Simulation summary

trigonal titanium oxide TiO2 (space group P3_121) by Buckingham (force field) => energy relative to the rutile structure 517.9 meV/atom
cubic magnesium hydride MgH2 (space group Pa-3) by GGA-PBEsol => energy relative to the rutile structure 17.72 meV/atom